1. amorphous HfO2 with 6.7 OH per nm², reaction O-H* + HfCp(OMe)3 → O-Hf(C5H5)(OMe)2* + MeOH (HfCp(OMe)3 = (cyclopentadienyl)trimethoxohafnium) at a full inhibitor layer of butanethiol (bound by BuSH + OH* → C4H9S* + H2O; 3.3 per nm²), 1.19 nm² cell: r2SCAN+rVV10 (remark: a surface atom is drawn up, over an unknown barrier; an unconfirmed saddle; one patch of a glass that a learned potential made) shorter active H-O distance in the transition state 1.21 Å, longer reacting H-O distance at the transition state 1.21 Å, shorter active Hf-O distance in the transition state 2.22 Å, longer reacting Hf-O distance at the transition state 2.23 Å
2. bare TiN(100), reaction [C8H17O3P]H* + RuO4 → [C8H17O3P]RuO3(OH)* at a full inhibitor layer of octylphosphonic acid (bound by OctPO3H2 → PC8H18O3* + ½ H2; 5.0 per nm²), 1.78 nm² cell: r2SCAN+rVV10 (remark: its electronic state is in doubt) shorter active H-O distance in the transition state 1.03 Å, longer reacting H-O distance at the transition state 1.57 Å, transition-state Ru–O distance (reacting atoms) 3.13 Å